DFT results

With rVV10, we obtain for a 2D slab of BiSeBr (P3m1) (1L) (remark: doubtful) an ionization potential (IP) of 6.30 eV.
With r²SCAN, we obtain for a (110) slab of B4CO4 (I-4) (film 4.0 angstroms in thickness) an ionization potential (IP) of 7.80 eV.
With r2SCAN+rVV10, we obtain for a (11-20) slab of strontium silver telluride SrAg2Te2 (P-3m1) (film 13.9 angstroms in thickness) an ionization potential (IP) of 4.59 eV.
Calculations on a (010) slab of cadmium mercury telluride Cd2HgTe3 (Imm2) (film 20.7 angstroms in thickness) with GGA-PBEsol yield an ionization potential (IP) of 5.01 eV.
Calculations on a (110) slab of ordered Cd0.5Zn0.5S (Pmc21) (film 10.2 angstroms in thickness) with HISS yield an ionization potential (IP) of 6.91 eV.
With HSE, we obtain for a (11-20) slab of ordered MgSe0.5Te0.5 (R-3m) (film 12.1 angstroms in thickness) an ionization potential (IP) of 5.31 eV.
With PBEsol+D3(BJ), we obtain for a 2D slab of ordered GaTe0.5Se0.5 (P3m1) (2-layer) (remark: doubtful) an ionization potential (IP) of 4.76 eV.
Calculations on the (110) surface of Tl2Se5 (C2/m) (12.3 Å film) with WC yield an ionization potential (IP) of 4.21 eV.
With LDA, we obtain for a (100) slab of ordered Hg0.5Zn0.5Te (Pmn21) (film 4.4 angstroms in thickness) an ionization potential (IP) of 5.40 eV.
With HSE, we obtain for a (110) slab of ZrAuGa intermetallic (F-43m) (film 4.4 angstroms in thickness) an ionization potential (IP) of 3.96 eV.
With WC, we obtain for the (11-20) surface of SrHOBr (P63mc) (10.4 Å film) an ionization potential (IP) of 6.09 eV.
Calculations on a (11-20) slab of lithium radium iron fluoride LiRaFeF6 (P312) (film 5.3 angstroms in thickness) with r²SCAN yield an ionization potential (IP) of 7.09 eV.
With r²SCAN, we obtain for a (010) slab of Cu2SiS3 (Fdd2) (film 16.5 angstroms in thickness) an ionization potential (IP) of 5.39 eV.
Calculations on a 2D slab of ordered W0.6Mo0.4S1.4Se0.6 (Cm) (1L) with r²SCAN (remark: doubtful) yield an ionization potential (IP) of 5.59 eV.
With HISS, we obtain for a (11-20) thin film of rubidium ruthenium fluoride RbRuF6 (approximately 8 Å thick) an ionization potential (IP) of 11.18 eV.
Calculations on a (010) slab of ordered InP0.5Sb0.5 (Cm) (film 8.8 angstroms in thickness) with r²SCAN yield an ionization potential (IP) of 5.08 eV.
Calculations on a (110) thin film of copper gallium telluride CuGaTe2 (around 8 angstroms thick, outermost tellurium swapped out for sulfur) with SCAN yield an ionization potential (IP) of 5.13 eV.
With r2SCAN+SOC, we obtain for a sheet of Na2UI6 (R-3) (1 layer) an ionization potential (IP) of 6.03 eV.
With HSE, we obtain for a (11-20) slab of mercury phosphide HgP2 (P63/mmc) (film 4.9 angstroms in thickness) (remark: doubtful: this k-mesh is coarse for a metal) an ionization potential (IP) of 4.87 eV.
Calculations on a (110) slab of Mg2Si3O8 (C2/m) (film 14.2 angstroms in thickness) with rSCAN yield an ionization potential (IP) of 7.70 eV.
With HSE, we obtain for a (10-10) slab of hexagonal BaBr2 (film 7.3 angstroms in thickness) an ionization potential (IP) of 8.12 eV.
With HSEsol, we obtain for a 2D slab of HfSeTe (P21/m) (2-layer) (remark: doubtful: this k-mesh is coarse for a metal) an ionization potential (IP) of 5.23 eV.
With LDA, we obtain for the (010) surface of Rb4Hg2O (C2/m) (8.5 Å film) (remark: doubtful: the cells may differ in a second way, such as a distortion that only some of them made, so their differences needn't come from the stated change) an ionization potential (IP) of 2.09 eV.
Calculations on a (100) slab of ordered InP0.6Sb0.4 (C2) (film 14.5 angstroms in thickness) with HSE yield an ionization potential (IP) of 4.59 eV.
Calculations on the (001) surface of MgHf2O5 (Cmcm) (5.2 Å film) with r2SCAN+rVV10 yield an ionization potential (IP) of 5.70 eV.
Calculations on a (010) slab of ordered Mg0.5Cd0.5Te (C2/m) (film 8.4 angstroms in thickness) with HSE yield an ionization potential (IP) of 5.25 eV.
Calculations on a (110) slab of half-Heusler SnCoTa (film 8.3 angstroms in thickness) with r²SCAN yield an ionization potential (IP) of 4.42 eV.
Calculations on the point defect V_F^{×} (next to 1 Ni) in a sheet of nickel bismuth fluoride NiBi2F8 (33 atoms/cell) with LDA+U (remark: doubtful) yield an ionization potential (IP) of 5.49 eV.
Calculations on a (110) slab of Ga2GeTe (I-42d) (film 8.4 angstroms in thickness) with HSE yield an ionization potential (IP) of 4.98 eV.
With HSE, we obtain for a (11-20) slab of sodium oxide NaO (P63/mmc) (film 3.7 angstroms in thickness) an ionization potential (IP) of 3.28 eV.
With HSE, we obtain for a (10-10) slab of ZrGe2O6 (P-31m) (film 12.7 angstroms in thickness) an ionization potential (IP) of 8.24 eV.
With r2SCAN+D3(BJ), we obtain for a 2D slab of Sn3S3Se2Te (Cm) (2-layer) (remark: doubtful) an ionization potential (IP) of 5.90 eV.